Computed values

formula	space group	functional	result
Sr2Cu2O5	Ima2	r2SCAN	Fermi-level density of states 0.23 per eV per atom
Sr2Rh3PdSb4	P-4m2, No. 115	r2SCAN	shortest Rh–Sb bond length 2.63 Å; shortest Pd–Sb bond length 2.68 Å; shortest Sr–Rh bond length 3.47 Å
C3H5NO	P2_1/c, No. 14	r2SCAN+SOC	Eg (r2SCAN+SOC) 4.08 eV
HfNbCAs	P-3m1, No. 164	r2SCAN	reflectance at 450 nm 46 %; reflectance at 550 nm 48 %; reflectance at 633 nm 53 %; reflectance at 650 nm 54 %
hafnium pentatelluride (HfTe5)	Cm, No. 8	r2SCAN+rVV10	Hf 5d orbital occupancy per atom 3.0; Te 5s orbital occupancy per atom 1.9; mean energy of the filled tellurium 5s states measured from the valence band edge -11.28 eV; Te 5p orbital occupancy per atom 4.1; mean energy of the filled tellurium 5p states measured from the valence band edge -2.96 eV
Ag4BiSb	F-43m	r2SCAN	Sb 5s orbital occupancy per atom 1.9; Sb 5s-band center vs. EF (occupied states) -8.92 eV; Sb 5p orbital occupancy per atom 3.4; Sb 5p-band center vs. EF (occupied states) -3.13 eV
Hf2V3Pt	R-3m, No. 166	r2SCAN	E_form -0.48 eV/atom
HfCrGe	Pnma, No. 62	r2SCAN	total magnetic moment per atom 0.00 μB per atom
Y2ScRh3	P4/mmm, No. 123	r2SCAN	reflectance at 450 nm 30 %; reflectance at 550 nm 45 %; reflectance at 633 nm 54 %; reflectance at 650 nm 56 %
MoMn2PtN	P4/mmm	r2SCAN	total magnetic moment per atom 0.00 μB per atom
Ca2AuSb	Amm2, No. 38	r2SCAN+rVV10	ε″ (interband, 0.5 eV) 10; ε″ (interband, 0.75 eV) 11; ε″ (interband, 1 eV) 7.2; ε″ (interband, 1.25 eV) 5.8; ε″ (interband, 1.5 eV) 7.1; ε″ (interband, 2 eV) 14
Sr3CoNbO7	Cm, No. 8	r2SCAN+U	b-axis hole effective mass 0.52 m_e; effective hole mass along the crystallographic c axis 1.1 m_e